Computed values

Calculations on a N substitutional on O (next to 3 Mg and 3 Zn) in ZnMg2O3 in P-3m1 (+3% equibiaxial strain in (0001) ∥ cubic {111}, replacing 1 in every 12) with DFT-PBEsol yield a lattice constant a of 3.086 Å, a lattice constant c of 7.223 Å, a mean distance from the doped site to its 6 nearest neighbours of 2.140 Å and a change in volume per atom of 0.414 %.

Calculations on Zr3HfN4 in R-3m with DFT-PBEsol yield a lattice constant a of 3.209 Å and a lattice constant c of 31.45 Å.

Calculations on Ag in Fm-3m with DFT-PBEsol yield a lattice constant a of 4.053 Å, a density of 10.76 g/cm³, a mean distance to the nearest neighbour of 2.866 Å and a shortest distance between two atoms of 2.866 Å. As measured, it has a = 4.09 Å (fcc, in calcined multiphase oxide composite powder, XRD Rietveld refinement) and a density of 10.5 g/cm³ (pure).

Calculations on an As substitutional on Se (next to 3 Ge) in a sheet of GeSb2Se4 (1 in every 16 substituted) with DFT-PBEsol yield a lattice constant a of 3.943 Å, a height between the outermost atoms of 10.32 Å, a mean distance from the doped site to its 3 nearest neighbours of 2.551 Å and a change in area per atom of -0.244 %.

Calculations on MoSnPtSe6 in R3 with rev-vdW-DF2 yield a lattice constant a of 6.640 Å, a lattice constant c of 16.39 Å, a density of 7.034 g/cm³, a mean distance to the nearest neighbour of 2.556 Å and a mean spacing of the layers of 5.463 Å.

With DFT-PBE, we obtain for fcc Au a lattice constant a of 4.153 Å, a density of 18.26 g/cm³, a mean distance to the nearest neighbour of 2.937 Å and a mean distance from Au to its 12 nearest neighbours of 2.937 Å. When Au (Fm-3m) is measured, a = 4.078 Å (fcc, 298 K) and the density is 19.32 g/cm³ (ccp, 293 K).

Calculations on VHfO4 in Pmn21 with DFT (r2SCAN) yield a lattice constant a of 3.126 Å, a lattice constant b of 9.269 Å and a lattice constant c of 4.618 Å.

With DFT-PBEsol, we obtain for rock-salt ScN a lattice constant a of 4.465 Å. Experiment gives it a = 4.496 Å (face-centred cubic).

Calculations on a Zn substitutional on Ga (4-fold site) in Al2Ga2N3As in P3m1 (1 in every 8 substituted) with DFT-PBE yield a lattice constant a of 3.336 Å, a lattice constant c of 11.36 Å, a mean distance from the doped site to its 4 nearest neighbours of 2.081 Å and a change in volume per atom of -0.802 %.

Calculations on a S substitutional on P (next to 1 Al and 3 B) in Al3B2P5 in Cm (1 in every 15 substituted) with DFT-PBE yield a lattice constant a of 6.315 Å, a lattice constant b of 18.39 Å, a lattice constant c of 3.679 Å, a mean distance from the doped site to its 4 nearest neighbours of 2.373 Å and a change in volume per atom of 1.351 %.

With DFT-PBEsol, we obtain for TiNbAlC in P-6m2 a lattice constant a of 3.052 Å, a lattice constant c of 13.80 Å, a density of 5.364 g/cm³, a mean distance to the nearest neighbour of 2.303 Å and a shortest distance between two atoms of 2.089 Å.

Calculations on PbSi2Ge3 in I-4m2 with DFT-PBE yield a lattice constant a of 4.117 Å, a lattice constant c of 17.86 Å, a density of 5.279 g/cm³, a mean distance to the nearest neighbour of 2.501 Å and a shortest distance between two atoms of 2.457 Å.

With DFT-PBE, we obtain for Si substituting for Al (site 2 of 3) in GaAl3O6 in R3 (1 in 12) a lattice constant a of 4.896 Å, a lattice constant c of 13.24 Å, a mean distance from the doped site to its 6 nearest neighbours of 1.852 Å and a change in volume per atom of 0.971 %.

Calculations on a Si substitutional on P (4-fold site) in MoP2 in Cmc21 (1 in every 24 substituted) with DFT-PBE yield a lattice constant a of 3.161 Å, a lattice constant b of 11.24 Å, a lattice constant c of 5.009 Å, a mean distance from the doped site to its nearest neighbour of 2.236 Å and a change in volume per atom of 0.226 %.

Calculations on C substituting for N (site 4 of 6) in InAlN2 in P3m1 (1 in 18) with DFT-PBE yield a lattice constant a of 3.336 Å, a lattice constant c of 16.56 Å, a mean distance from the doped site to its 4 nearest neighbours of 2.146 Å and a change in volume per atom of 0.301 %.

Calculations on Tl5CdLi6 in P3m1 with DFT-PBEsol yield a lattice constant a of 4.790 Å and a lattice constant c of 12.18 Å.